Computed values

crystal	symmetry	system	functional	remark	result
Au₂SiSe₃	Cmc2₁	-	rVV10	doubtful: it relaxed to a cell whose proportions differ from the given one's by over 8%	volume 25.9 Å^3/atom
NiAs-type barium monoxide	-	under uniaxial strain of +2.4% in the [11̄00] direction	r2SCAN	-	volume 20.7 Å^3/atom
Rb₂AgRhH₆	P3̄m1	ε_biax = -4.5% in the (0001) plane	WC	-	calculated Eg 2.33 eV
In₄As₃Sb	R3m	ε_biax = -1% in the (0001) plane	GFN1-xTB (tight binding)	-	energy relative to the unstrained structure 1.340 meV/atom; ⟨σ∥⟩ (tension positive) -0.724 GPa
Lu₂S₂BrI	Pmm2	-	MVS	-	calculated Eg 3.31 eV
AlNiP	I4/mmm	-	LDA	-	calculated Eg 0.00 eV
Sc₅RuAl₄	P4/mmm	-	PBEsol	-	C33 103.2 GPa; C44 87.85 GPa; ν (Hill average) 0.262; polycrystalline P-wave velocity 6.418 km/s; transverse sound velocity vt of the polycrystalline aggregate 3.646 km/s; θD from elastic constants 459.2 K
SiGe	Imm2	-	GFN1-xTB (tight binding)	-	volume 24.3 Å^3/atom
Sr₂PCl	R3̄m	-	PBEsol	-	compression modulus 34 GPa
full-Heusler ZrRu₂Sn	-	ε_biax = +0.5% in the (001) plane	HISS	-	energy relative to the unstrained structure 1.170 meV/atom; ⟨σ∥⟩ (tension positive) 2.284 GPa
CaAc₂O₄	I4/mmm	-	PBEsol	-	volume 16.6 Å^3/atom
chalcopyrite zinc tin phosphide	I4̄2d	ε_biax = +1.6% in the (100) plane	PBEsol	-	volume 22.6 Å^3/atom